compound  case  functional  Y-C distance (center to ligand) [Å]  Y-Cl distance (center to ligand) [Å]  C-Y-Cl angle [degrees]  Cl-Y-Cl angle [degrees]
gaseous YPhCl2  name: dichloro(phenyl)yttrium  ωB97X-D3(BJ)  2.270  2.453  118  124